According to r²SCAN, BaCaZn2Sn2 (Cm) (remark: doubtful: it includes the strain energy of another functional's geometry) has an enthalpy of mixing ΔH_mix from the P63mc end members CaZnSn and BaZnSn of 13.71 meV/atom.
According to LDA, a neutral sodium-on-nickel antisite in Na2NiSnO4 (No. 10) (32-atom simulation cell, with respect to the elemental phases) (remark: doubtful: it includes the strain energy of another functional's geometry) has a defect formation energy of -2.07 eV.
According to PBEsol, BaLaPd2Ga2(11-20) (No. 164) (film thickness 9.0 Å) has a mean distance to the closest neighbouring atom of 2.712 Å, a slab thickness between the outermost nuclei of 6.953 Å and a minimum nearest-neighbour distance of 2.490 Å.
According to BEEF-vdW, Pt4Pd3 (No. 71) has a DOS within ~0.2 eV of EF of 1.958 states/eV per atom.
At the rVV10 level, a sheet of Nb2CSTe (P3m1) (1 layer) (remark: doubtful) shows a work function φ of 5.88 eV.
At the HISS level, antimony incorporated on the platinum sublattice in Sr3CuPtO6 (No. 15) (1 of 4 replaced) (remark: not the ground state; doubtful) shows a calculated max. energy gap near EF of 2.402 eV.
According to PBEsol, D03 Fe3Ga has a DOS within ~0.4 eV of EF of 0.992 states/eV per atom, a degree of spin polarisation around EF of -24.30 % and a highest spin magnetic moment among all atomic sites of 2.409 μB. Experiment gives Fe3Ga (Fm-3m) an ordered moment of 1.5 μB (for Fe, 298 K, site A).
According to LDA, tin incorporated on the germanium sublattice in γ-magnesium orthogermanate (1 of 8 replaced) (remark: doubtful: it includes the strain energy of another functional's geometry) has a substitution energy of 0.82 eV.
At the HISS level, Au3Ag5(100) (No. 119) (film thickness 10.2 Å) shows a DOS within ~0.2 eV of EF of 0.217 states/eV per atom.
At the optPBE-vdW level, oxygen incorporated on the nitrogen sublattice (next to 6 Ti) in VTiCN (No. 160) (1 of 8 replaced) (remark: doubtful: it includes the strain energy of another functional's geometry) shows a substitution energy of -1.85 eV.
According to HSE06, a nanosheet of tantalum carbosulfide (Ta2CS2) has a work function φ of 5.51 eV.
According to EAM (force field), Au6Ag5Cu (No. 71) has an atomic volume of 16.4 Å^3/atom.
At the r²SCAN+D3(BJ) level, a sheet of AlAsSiS (P3m1) (3 layers) shows a CBM effective mass of 0.69 m_0.
According to r²SCAN, Cs2NiCl5 (No. 107) has a c44 of 8.09 GPa, a highest spin magnetic moment among all atomic sites of 0.836 μB, a Poisson's ratio (Voigt–Reuss–Hill average) of 0.284, a longitudinal acoustic velocity (polycrystalline average) of 2.554 km s⁻¹, a transverse elastic wave velocity in the polycrystal of 1.403 km s⁻¹ and a Debye temperature from elastic wave velocities of 145.2 K.
At the SevenNet-l3i5 (machine-learned potential) level, cobalt incorporated on the manganese sublattice in Mn2IrN (No. 187) (1 of 18 replaced) shows a substitution energy of -0.07 eV.
According to r²SCAN+D4, FrNa2P(100) (No. 59) (film thickness 9.9 Å) has a surface energy per unit area of 0.42 J/m².
According to AM05, aluminum incorporated on the tellurium sublattice (site 1 of 5) in Ga7Te10 (No. 155) (1 of 20 replaced) has a calculated max. energy gap near EF of 0.502 eV and a calculated gap between the highest occupied and lowest unoccupied levels of 0.000 eV.
At the r²SCAN level, V5Ru6Si (No. 65) shows a ΔEf of -0.42 eV/atom.
At the r²SCAN level, the neutral zirconium vacancy (site 3 of 6) in Zr2CN (No. 156) (36-atom simulation cell, with respect to the elemental phases) shows a defect formation energy of 5.86 eV.
According to PBEsol, Sc6Te3SeS2 (No. 12) has a DOS within ~0.4 eV of EF of 0.477 states/eV per atom.
At the HSE06 level, Pd3Ag2Sn(010) (No. 65) (film thickness 18.4 Å) shows a work function φ of 4.32 eV.
At the HSE06 level, oxygen incorporated on the nitrogen sublattice (site 2 of 2) in Mo4N3 (No. 44) (dopant: O, 6.67%) (remark: doubtful: the cell isn't fully relaxed) shows a DOS within ~0.4 eV of EF of 0.318 states/eV per atom.
At the r²SCAN level, a neutral Np vacancy in NpSi2 (C2/c) (24-atom cell) shows a DOS within ~0.4 eV of EF of 0.640 states/eV per atom, a degree of spin polarisation around EF of 0.96 %, a cell spin magnetic moment of 3.668 μB and a highest spin magnetic moment among all atomic sites of 3.698 μB.
According to rev-vdW-DF2, Ti2MoAl(110) (No. 123) (film thickness 13.7 Å) has a work function φ of 4.75 eV.